First-principles data

We ran HSE06 on r2SCAN geometries on a Ga atom (bonded to 4 O; 3.53 Å from the defect) at an O vacancy holding two H (charge 0; as two H on metals; the missing O was bonded to 2 In and 1 Ga; nearest metals In at 2.0 Å, Ga at 2.0 Å, In at 2.9 Å, Ga at 3.6 Å and Ga at 3.9 Å) in a-InGaZnO4 (remark: such values missed their lab check; a learned potential made the glass; includes a lasting rearrangement of the glass; the sign means little, as η is near 1) and found that its ⁷¹Ga NMR quadrupolar coupling parameter C_Q is 16.7 MHz.